Task: estimate the r²SCAN+rVV10 result for a freestanding (110)-oriented tetragonal ZrO2 (P42/nmc) thin film with a thickness of 6 cation layers (indices in the a, b, c = 3.6, 3.6, 5.2 Å setting, adsorbate-free) (remark: not checked against measurements; it may have no barrier to the lower form; only metastable; the k-mesh can miss a band edge).
Answer: ionization energy averaged over both surfaces 7.42 eV, electron affinity averaged over both surfaces 3.80 eV and theoretical bandgap (counting any surface states) 3.62 eV

Task: estimate the r²SCAN+rVV10 result for a substrate-free Hf0.5Zr0.5O2 film with a thickness of 16 cation layers, cut parallel to the (110) plane of the polar Pca21 crystal (polarization along the c axis, alternating Hf/Zr layers, bare surfaces) (remark: not checked against measurements; the k-mesh can miss a band edge).
Answer: ionization energy averaged over both surfaces 5.83 eV, electron affinity averaged over both surfaces 1.83 eV and theoretical bandgap (counting any surface states) 4.00 eV

Q: What does one-shot HSE06 on r²SCAN+rVV10 orbitals and geometries give for a substrate-free HfO2 film with a thickness of 6 cation layers, cut parallel to the (010) plane of the polar Pca21 crystal (polarization along c, NH substituted for O on both surfaces, 2 per surface per 26 Å² cell) (remark: this method missed its lab check; sensitive to the arrangement of H; the k-mesh can miss a band edge)?
A: The bulk-referenced ionization potential (average of the two surfaces) is 6.72 eV.